Crystal & Symmetry & System & measured & Functional & Remark & Result \\
\hline
tetragonal NpAsS & P4/nmm, no. 129 & neutral hydrogen interstitial, supercell size: 24 atoms & - & LDA & - & density of states within about 0.4 eV of the Fermi energy 1.707 states/eV per atom; DOS spin polarization near EF 84.57 %; net magnetic moment of the simulation cell (spin only) 27.77 μ_B; maximum local spin moment 3.116 μ_B \\
rhombohedral silicon carbide & R3m, no. 160 & - & SiC (α, hexagonal, P63mc): hole mass = 1 m_e & TASK & - & hole eff. mass (directional harmonic avg.) 0.667 m₀ \\
orthorhombic SiGe₃C₄ & Amm2, no. 38 & - & - & GFN1-xTB (tight binding) & - & polycrystalline longitudinal sound velocity 7.768 km s⁻¹; vt (polycrystal) 4.436 km s⁻¹; elastic Debye temperature θD 628.7 K \\
tetragonal SnPtO₄ & I4₁md, no. 109 & (110) surface plane, thickness t = 9.3 Å & - & LDA & - & EA 6.72 eV \\
hexagonal BaRh₆Ge₄ & P-6m2, no. 187 & neutral barium antisite on the rhodium site (5-fold site), supercell size: 33 atoms & - & PBEsol & - & density of states within about 0.4 eV of the Fermi energy 0.441 states/eV per atom \\
orthorhombic LaInPo₂ & Amm2, no. 38 & substitutional lead on the indium site, sublattice concentration 1/6 & - & PET-MAD-S 1.6 (machine-learned potential) & - & ΔE_sub 0.20 eV \\
Mg3Sc9O2 & P-3m1 & Cd substituting for Mg (site 2 of 2), 1 in 6 & - & HSE06 & doubtful: it includes the strain energy of another functional's geometry & ΔE_sub -0.79 eV \\
trigonal Mg₄Rh₂Ag₃ & P-3m1, no. 164 & (0001) surface plane, thickness t = 8.4 Å & - & mBEEF & - & specific surface energy 1.01 J m⁻² \\
tetragonal CaLa₉Y₂ & P4/mmm, no. 123 & neutral vacant lanthanum site (site 1 of 4), 24-atom supercell, referenced to the pure elements & - & HSE06 & doubtful: it includes the strain energy of another functional's geometry & E_form 1.24 eV \\
tetragonal Ta₄NbW & P4/mmm, no. 123 & - & - & vdW-DF & - & density of states within about 0.4 eV of the Fermi energy 1.157 states/eV per atom \\
cubic perovskite BaMoO₃ & Pm-3m, no. 221 & substitutional sodium on the barium site, doped with 7.14% sodium & - & rev-vdW-DF2 & - & density of states within about 0.4 eV of the Fermi energy 0.395 states/eV per atom \\
tetragonal SrPd₂InSi & P4/nmm, no. 129 & neutral vacant strontium site, supercell size: 30 atoms & - & r2SCAN & - & average displacement of first-nearest-neighbor atoms away from the defect site -0.034 Å; maximum atomic displacement in the host lattice 0.081 Å \\
K2TiWN4 & I-4 & - & - & vdW-DF2 & - & calculated largest energy gap near the Fermi level 2.025 eV; calculated E_gap (HOMO-LUMO) 2.025 eV \\
Mg2Ni3O8 & C2/m & N substituting for O (next to 1 Mg and 2 Ni), 1 in 16 & - & HSE06 & - & calculated largest energy gap near the Fermi level 2.442 eV; calculated E_gap (HOMO-LUMO) 2.442 eV; net magnetic moment of the simulation cell (spin only) 1 μ_B; maximum local spin moment 0.806 μ_B \\
tetragonal LaNiGeN & P4/nmm, no. 129 & (100) surface plane, thickness t = 3.8 Å & - & r2SCAN & - & work function 2.90 eV \\
monoclinic Ta₂WV₃C₆ & C2/m, no. 12 & neutral vacant vanadium site (site 1 of 2), 24-atom supercell, referenced to the pure elements & - & HSE06 & doubtful: it includes the strain energy of another functional's geometry & E_form 4.60 eV \\